{"formula": "C10H10CoI", "sg": "Cmcm", "xc": "r2SCAN+rVV10", "elastic constant C11 [GPa]": 24.8, "elastic constant C12 [GPa]": 4.5, "elastic constant C13 [GPa]": 3.9, "elastic constant C22 [GPa]": 26.9, "elastic constant C23 [GPa]": 5.7, "elastic constant C33 [GPa]": 19.5}
{"formula": "Nb2Ru3Ga", "sg": "#65", "case": "99Ru Mössbauer spectrum", "xc": "r2SCAN", "mean IS (vs. metallic Ru) [mm/s]": -0.22}
{"formula": "HfRhAu", "sg": "#107", "xc": "r2SCAN", "real part of the dielectric constant at a wavelength of 633 nm": 11, "imaginary part of the relative permittivity at 633 nm": 11}
{"formula": "LiAgPa2O6", "sg": "R3", "xc": "r2SCAN", "EFG Vzz (Li) [×10²¹ V/m²]": 0.136, "lithium electric field gradient (EFG) asymmetry parameter": 0.00, "magnitude of CQ(Li) [MHz]": 0.132, "frequency of the uppermost Li NQR line [MHz]": 0.066, "EFG Vzz (Ag) [×10²¹ V/m²]": 15.3, "silver electric field gradient (EFG) asymmetry parameter": 0.00}
{"formula": "Na2Al(CO3)(PO4)", "sg": "P21/m", "xc": "r2SCAN shifted to the HSE06 gap", "refractive index extrapolated to infinite wavelength": 1.52, "ion-clamped dielectric constant": 2.31, "refractive index at a wavelength of 589 nm": 1.53, "long-wavelength Δn": 0.081, "birefringence Δn at 589 nm": 0.084, "Vd": 80}
{"formula": "Sr2MnCrN4", "sg": "#59", "xc": "r2SCAN shifted to the HSE06 gap", "refractive index extrapolated to infinite wavelength": 2.94, "ion-clamped dielectric constant": 8.67, "refractive index at a wavelength of 589 nm": 3.58, "long-wavelength Δn": 0.380, "birefringence Δn at 589 nm": 0.905, "direct absorption edge (α = 1 μm⁻¹) [eV]": 1.68}
{"formula": "Li4GdTcO6", "sg": "#5", "xc": "r2SCAN", "valence-band separation Ev1 − Ev2 within the VBM spin channel [eV]": 0.01}
{"formula": "SrInN", "sg": "#129", "xc": "r2SCAN", "elastic constant C11 [GPa]": 106, "elastic constant C12 [GPa]": 36.3, "elastic constant C13 [GPa]": 35.6, "elastic constant C33 [GPa]": 162, "elastic constant C44 [GPa]": 43.5, "elastic constant C66 [GPa]": 35.3}
{"formula": "Pb2Bi2S5", "sg": "P-3m1", "xc": "HSE06", "theoretical smallest valence-to-conduction band separation at the same k-point [eV]": 1.27, "bandgap calculated with spin–orbit coupling (SOC) [eV]": 0.69, "theoretical direct band gap with SOC [eV]": 0.69}
{"formula": "Rb3PS4", "sg": "#62", "xc": "r2SCAN+rVV10", "elastic constant C44 [GPa]": 8.9, "elastic constant C55 [GPa]": 10.0, "elastic constant C66 [GPa]": 10.6}
{"formula": "BaSi7P10", "sg": "P1", "xc": "r2SCAN shifted to the HSE06 gap", "theoretical energy difference ΔE (absorption onset minus band gap) [eV]": 0.31, "direct absorption edge (α = 10 μm⁻¹) [eV]": 2.59, "direct optical absorption coefficient α at λ = 589 nm [per μm]": 4.1, "ideal solar conversion efficiency of a 0.5 micron thick PV cell without phonon-assisted absorption [%]": 22.9}
{"formula": "LaGa3(BO3)4", "sg": "#155", "xc": "r2SCAN", "ΔEf [eV atom⁻¹]": -2.6}
{"formula": "Ni3Pt", "sg": "#123", "xc": "r2SCAN", "K0 [GPa]": 223}
{"formula": "Ba2Sr8Pd", "sg": "#2", "xc": "r2SCAN", "elastic constant C11 [GPa]": 22.2, "elastic constant C12 [GPa]": 4.4, "elastic constant C13 [GPa]": 7.3, "elastic constant C22 [GPa]": 27.6, "elastic constant C23 [GPa]": 4.3, "elastic constant C33 [GPa]": 24.1}
{"formula": "Ca5FePb3", "sg": "#193", "xc": "r2SCAN", "EFG Vzz (Fe) [×10²¹ V/m²]": 8.47, "iron electric field gradient (EFG) asymmetry parameter": 0.07, "EFG Vzz (Pb) [×10²¹ V/m²]": -43.0, "lead electric field gradient (EFG) asymmetry parameter": 0.28}
{"formula": "RbYP4O12", "sg": "#14", "xc": "r2SCAN shifted to the HSE06 gap", "direct absorption edge (α = 1 μm⁻¹) [eV]": 8.18, "theoretical energy difference ΔE (absorption onset minus band gap) [eV]": 0.61, "direct absorption edge (α = 10 μm⁻¹) [eV]": 8.46, "direct optical absorption coefficient α at λ = 589 nm [per μm]": 0.00, "ideal solar conversion efficiency of a 0.5 micron thick PV cell without phonon-assisted absorption [%]": 0.0}